crystal; symmetry; system; functional; remark; result
B2 ruthenium aluminide; -; Cu_Al; GGA-PBEsol; not checked against measurements; "trace of the relaxation volume tensor -1.5 Å^3; rate of change of formation energy with (001) in-plane biaxial tensile strain 22 meV/%; ∂E_form/∂ε for [100] uniaxial loading with free lateral relaxation, tensile strain positive 7 meV/%"
ScAl; Pm-3m; O hopping between interstitial positions, rate-limiting transition state for 3D diffusion, O with 1 Al and 2 Sc neighbors; r²SCAN; rough, from a coarse k-mesh; trace of the relaxation volume tensor 13.1 Å^3
fcc nickel; -; P_Ni; GGA-PBEsol; the same calculation in RPBE missed its lab check; "trace of the relaxation volume tensor -0.9 Å^3; rate of change of formation energy with (111) in-plane biaxial tensile strain 18 meV/%; ∂E_form/∂ε for [100] uniaxial loading with free lateral relaxation, tensile strain positive 3 meV/%"
WSi2 (tungsten disilicide); I4/mmm; N_i; r²SCAN; -; "point-defect relaxation volume from a 225-site supercell calculation 10.5 Å^3; shortest defect–Si distance 1.76 Å; Q_Bader(N), defect atom -2.20 e"
L12 Al3Sc; Pm-3m; Ge on Sc's site; r²SCAN; not checked against measurements; "trace of the relaxation volume tensor 1.6 Å^3; rate of change of formation energy with (001) in-plane biaxial tensile strain -15 meV/%; ∂E_form/∂ε for [100] uniaxial loading with free lateral relaxation, tensile strain positive -6 meV/%"
quartz (silica); P3221; C_O, ground-state configuration in each charge state; DD-r2SCAN; not checked against measurements; "ΔV_rel (q = -2, EF = EV) 4.3 Å^3; relaxation volume for q = -2, EF at the CBM -37.1 Å^3; ∂E^f/∂ε_biax, (001) plane, tensile ε > 0, q = -2, EF = VBM -19 meV/%; rate of change of the formation energy with uniaxial-stress tensile strain along [100], q = -2, Fermi energy at the valence band edge, lowest value over orientations -38 meV/%; maximum strain derivative of the defect formation energy over orientations, uniaxial tension along [100], charge state -2, Fermi level at the VBM 23 meV/%"
rocksalt magnesium oxide; -; In_i, lowest-energy state along the hop path; HSE; "a rival form or path lies close; not checked against measurements"; "ΔV_rel (q = +1, EF = EV) 38.0 Å^3; relaxation volume for q = +1, EF at the CBM 48.4 Å^3"
wurtzite gallium nitride; P63mc; N_i, ground-state configuration in each charge state; r²SCAN; not checked against measurements; "ΔV_rel (q = -1, EF = EV) 12.4 Å^3; relaxation volume for q = -1, EF at the CBM 6.7 Å^3; ∂E^f/∂ε_biax, (001) plane, tensile ε > 0, q = -1, EF = VBM -266 meV/%; rate of change of the formation energy with uniaxial-stress tensile strain along [100], q = -1, Fermi energy at the valence band edge, lowest value over orientations -128 meV/%; maximum strain derivative of the defect formation energy over orientations, uniaxial tension along [100], charge state -1, Fermi level at the VBM -13 meV/%"
NiAl (nickel monoaluminide); Pm-3m; Br_i, ground-state configuration, Br adjacent to 4 Ni and 4 Al; r²SCAN; rough, from a coarse k-mesh; trace of the relaxation volume tensor 32.1 Å^3
wurtzite BeO; P63mc; vacancy of Be next to a vacancy of O, in its lowest form at each charge; r²SCAN; not checked against measurements; "V_rel (q = 0) 4.9 Å^3; strain derivative of the formation energy in charge state 0 under tensile biaxial strain in the (001) plane -118 meV/%; strain sensitivity of the defect formation energy under [100] uniaxial tensile stress, signed minimum over orientations (q = 0) -67 meV/%; highest slope of formation energy vs. tensile strain among defect orientations, uniaxial stress along [100], charge 0 -33 meV/%"
4H-silicon carbide; -; Sb_i, lowest-energy state along the hop path; r²SCAN; "a rival form or path lies close; not checked against measurements"; "ΔV_rel (q = +3, EF = EV) 21.4 Å^3; relaxation volume for q = +3, EF at the CBM 22.4 Å^3"
Al3Nb (niobium trialuminide); I4/mmm; Ti_Al, Al 4d site, D0_22 structure; r²SCAN; -; "point-defect relaxation volume from a 256-site supercell calculation 4.3 Å^3; shortest defect–Al distance 2.74 Å; Q_Bader(Ti), defect atom 1.05 e"